[LDA] rhombohedral Ge7Si3 (R3m), at 1 GPa: theoretical band gap = 0.4 eV